At the PET-OMat-S (machine-learned potential) level, rhombohedral La2TiTe [No. 166] (remark: not the ground state; without LO-TO splitting) shows a highest phonon wavenumber at q = 0 (without LO–TO splitting) of 174 cm-1. At the HSE level, tetragonal AgHg2AlTe4 [No. 121] (under 6 GPa pressure) (remark: without LO-TO splitting) shows a highest phonon wavenumber at q = 0 (without LO–TO splitting) of 347 cm-1. At the r²SCAN+D4 level, cubic Rb2LiTlCl6 [No. 225] (remark: without LO-TO splitting) shows a highest phonon wavenumber at q = 0 (without LO–TO splitting) of 286 cm-1. According to r²SCAN, TlAlS2 [I4/mcm] (remark: without LO-TO splitting) has a highest phonon wavenumber at q = 0 (without LO–TO splitting) of 500 cm-1. At the GGA-PBEsol level, tetragonal ordered Ti0.75Hf0.25Zn [No. 123] (remark: without LO-TO splitting) shows a highest phonon wavenumber at q = 0 (without LO–TO splitting) of 254 cm-1. According to PET-MAD-S 1.6 (machine-learned potential), BaMgCu2P2 [P-3m1] (-1% biaxial strain in the (11-20) plane) (remark: without LO-TO splitting) has a highest phonon wavenumber at q = 0 (without LO–TO splitting) of 269 cm-1. According to GGA-PBEsol, monoclinic Y2CuAl3 [No. 8] (remark: without LO-TO splitting) has a highest phonon wavenumber at q = 0 (without LO–TO splitting) of 353 cm-1. At the GGA-PBEsol level, monoclinic Ag3SnF7 [No. 8] (under 2 GPa pressure) (remark: without LO-TO splitting) shows a highest phonon wavenumber at q = 0 (without LO–TO splitting) of 515 cm-1. According to HSE06+D3, stibnite Sb2S3 [Pnma] (+2% uniaxial strain along [001]) (remark: without LO-TO splitting) has a highest phonon wavenumber at q = 0 (without LO–TO splitting) of 363 cm-1. At the rVV10 level, trigonal Sn2GeSSe5 [No. 156] (+1.8% [11-20]/[1-100] shear strain) (remark: without LO-TO splitting) shows a highest phonon wavenumber at q = 0 (without LO–TO splitting) of 280 cm-1. At the PET-MAD-S 1.6 (machine-learned potential) level, rhombohedral ordered In0.5Ga0.5Sb [No. 160] (remark: without LO-TO splitting) shows a highest phonon wavenumber at q = 0 (without LO–TO splitting) of 213 cm-1. According to DFT-LDA, cubic Ni2AuGa [No. 225] (remark: without LO-TO splitting) has a highest phonon wavenumber at q = 0 (without LO–TO splitting) of 223 cm-1. At the r²SCAN+D3(BJ)-ATM level, orthorhombic RbKAuBi [No. 40] (remark: without LO-TO splitting) shows a highest phonon wavenumber at q = 0 (without LO–TO splitting) of 152 cm-1. At the GGA-PBEsol level, La2Se3 [R-3c] (remark: without LO-TO splitting) shows a highest phonon wavenumber at q = 0 (without LO–TO splitting) of 176 cm-1. At the r²SCAN level, orthorhombic CdMg2SeTe2 [No. 21] (remark: without LO-TO splitting) shows a highest phonon wavenumber at q = 0 (without LO–TO splitting) of 302 cm-1. According to GGA-PBEsol, trigonal ordered Mg0.25Cd0.75S [No. 156] (-1.5% axial strain in the [0001] direction) (remark: without LO-TO splitting) has a highest phonon wavenumber at q = 0 (without LO–TO splitting) of 356 cm-1.